DFT results

Q: What does GGA-PBEsol give for As substituting for Si at the (211) twin boundary in C11b MoSi2 (one solute atom per 0.85 nm²) (remark: not checked against measurements)?
A: The Rice-Wang strengthening energy per solute atom (positive = strengthening, negative = embrittling), solute in its most stable site on either fracture surface is -1.19 eV.

Q: What does CCSD(T)//ωB97X-D3(BJ) give for gaseous RhMe2 (name: dimethylrhodium) (remark: not checked against measurements; a ground state's spin is unsure)?
A: The AIE is 7.98 eV.

Q: What does HSE06-D3//r2SCAN+rVV10 give for NH2 adsorbed on α-cristobalite SiO2(101) with 4.9 single silanols per nm² (coverage 0.61 per nm², intact) (remark: the same calculation in r2SCAN+rVV10 missed its lab check)?
A: The adsorption energy (negative if bound) is -0.59 eV.

Task: estimate the r2SCAN+rVV10 result for charge-compensated Al-doped tetragonal HfO2 (P42/nmc) with Al on 6.25% of cation sites and vacancies on 1.56% of O sites (in-plane cell vectors of the polar phase's (001) plane scaled by -2% biaxial strain, own orientation of lowest energy, one special quasi-random Hf30Al2O63 cell) (remark: this method missed its lab check; the tetragonal cell is distorted, and is tetragonal only on average).
Answer: εr^S (static, mean) 25.6, out-of-plane static dielectric constant at fixed strain, with the fourfold axis along the film normal 19.9, lowest principal static dielectric constant at constant strain 19.4, intermediate principal component of the static permittivity tensor (clamped) 27.3 and highest principal component of the static clamped-strain permittivity 30.0

Q: What does harmonic transition-state theory on r2SCAN+rVV10//rev-vdW-DF2 give for the splitting of CH3CH* into CH3* and CH* on the TaSi2(10-12) surface with silicon as the outermost layer (remark: the same calculation in rev-vdW-DF2 missed its lab check on barriers)?
A: The log10 k_fwd (s⁻¹) at 200 °C is -4.9, the log10 k_fwd (s⁻¹) at 300 °C is -1.7, the log10 k_fwd (s⁻¹) at 400 °C is 0.6 and the 300 °C reverse rate constant per site at unit coverages, log10(k/s⁻¹) is -7.6.

Q: What does ωB97M-V//ωB97X-D3(BJ) give for the gas-phase dissociative electron attachment e⁻ + GaMe2(CH2SiMe3) → GaMe2⁻ + CH2SiMe3 (remark: not checked against measurements)?
A: The 0 K thermochemical limit for the reaction is 2.33 eV.

Q: What does r2SCAN+rVV10//rev-vdW-DF2 give for *RhCl(PF3)2 + *AlH2 → *Rh(PF3)2 + *AlH2Cl on the mixed Al/Rh-terminated RhAl(110) surface (remark: the same calculation in rev-vdW-DF2 missed its lab check; the barrier may be far too high, as the path may not begin at the reactant's lowest pose; no saddle was found on the path)?
A: The Ea along the proposed path (from separately adsorbed reactants) is 0.77 eV.

Task: estimate the r2SCAN+rVV10 result for a single Rh atom adsorbed on the pristine β-Si3N4(0001) surface (remark: the surface is metastable, as it has a lower form).
Answer: shortest distance to an N atom at the transition state of the lowest-barrier hop 2.17 angstrom, elevation above the unadsorbed surface's outermost atom at the activated state of the easiest hop 0.58 angstrom, net atomic charge from Bader analysis at the saddle of the easiest hop 0.52 e and unsigned Hirshfeld spin moment of the adatom in the transition state for the easiest hop 1.61 μB

Q: What does ωB97X-D3(BJ) give for gaseous WMe⁻ (quintet, anion of: methyltungsten)?
A: The energy of zero-point vibrations is 0.898 eV, the lowest normal-mode frequency (harmonic) is 479 1/cm and the highest harmonic vibrational frequency is 3012 1/cm.

Q: What does DD-PBE0 + transition-state theory with r2SCAN prefactors give for interstitial H in loosely packed, low-density amorphous InGaZnO4 (5.24 g/cm³) (mean value over samples) (remark: a learned potential made the glass; the activation energy is too high, to judge by measurements)?
A: The log10 D_eff [cm²/s] (T = 100 °C, EF = CBM, trapping at q = -1) is -24.5, the log10 D_eff [cm²/s] (T = 200 °C, EF = CBM, trapping at q = -1) is -19.6, the log10 D_eff [cm²/s] (T = 300 °C, EF = CBM, trapping at q = -1) is -16.4 and the log10 D_eff [cm²/s] (T = 400 °C, EF = CBM, trapping at q = -1) is -14.1.

Task: estimate the ωB97M-V//ωB97X-D3(BJ) result for the gas-phase dissociative ionization e⁻ + MoCp(CO)2 → MoCp(CO) + CO⁺ + 2 e⁻ (remark: not checked against measurements; a ground state's spin is unsure).
Answer: 0 K thermochemical limit for the reaction 16.16 eV

Q: What does harmonic transition-state theory on rev-vdW-DF2 give for the reaction of adsorbed N(CH3)2 with adsorbed N2H4 to form adsorbed HN(CH3)2 and NH2NH on W(110) (remark: this method missed its lab check on barriers)?
A: The log10 of the site-normalized forward rate constant in s⁻¹ at unit coverages, 200 °C is 7.9, the log10 of the site-normalized forward rate constant in s⁻¹ at unit coverages, 300 °C is 8.7, the log10 of the site-normalized forward rate constant in s⁻¹ at unit coverages, 400 °C is 9.3 and the 300 °C reverse rate constant per site at unit coverages, log10(k/s⁻¹) is 4.0.

Q: What does harmonic transition-state theory on r2SCAN+rVV10//rev-vdW-DF2 give for the reaction Ru(acac)* + H* → Ru* + Hacac* on Ru(10-15) (Hacac: acetylacetone (enol), acac: acetylacetonate) (remark: the same calculation in rev-vdW-DF2 missed its lab check on barriers; the saddle is only one stage's, and another may be higher; DFT didn't follow the whole path)?
A: The log10 of the site-normalized forward rate constant in s⁻¹ at unit coverages, 200 °C is -7.0, the log10 of the site-normalized forward rate constant in s⁻¹ at unit coverages, 300 °C is -3.5, the log10 of the site-normalized forward rate constant in s⁻¹ at unit coverages, 400 °C is -0.9 and the 300 °C reverse rate constant per site at unit coverages, log10(k/s⁻¹) is 3.1.

Task: estimate the r²SCAN result for polar orthorhombic (Pca21) HfO2 with Er on 6.25% of the cation sites and compensating vacancies on 1.56% of the O sites ((001) film at -2% biaxial strain, one quasi-random Hf30Er2O63 cell) (remark: not checked against measurements; 4f levels left out).
Answer: calculated bandgap energy (counting any defect levels) 3.87 eV

Q: What does a mean-field microkinetic model on r2SCAN+rVV10//rev-vdW-DF2 (worse than guessing on published processes) give for RuSi thermal ALD (RuCl4/purge/Si3H8/purge) on RuSi(110) (CsCl-type, Ru/Si-terminated) (doses: 10 Pa for 2 s then 100 Pa for 10 s, with 5 s purges) (remark: this model missed its lab check; growth from the precursor alone may be false; some by-products' volatility is assumed; the precursor may be bound too weakly, as this method favours another spin; self-limited growth, off the film's composition)?
A: The net Ru loading per cycle at T = 100 °C is 3.1 atoms/nm², the net Si loading per cycle at T = 100 °C is 4.7 atoms/nm², the net Ru loading per cycle at T = 200 °C is 7.8 atoms/nm² and the net Si loading per cycle at T = 200 °C is 12 atoms/nm².

Task: estimate the binary-encounter-Bethe (BEB) theory on Hartree-Fock orbitals with an ωB97M-V threshold result for gaseous IrCp(C2H4)(CO) (name: carbonyl(cyclopentadienyl)(ethylene)iridium) (remark: not checked against measurements; Hartree-Fock's electronic state may differ from DFT's).
Answer: total electron-impact ionization cross section at 50 eV 22.3 Å², total electron-impact ionization cross section at 70 eV 23.8 Å², total electron-impact ionization cross section at 100 eV 23.4 Å², total electron-impact ionization cross section at 200 eV 18.9 Å², total electron-impact ionization cross section at 500 eV 11.2 Å² and total electron-impact ionization cross section at 1000 eV 6.85 Å²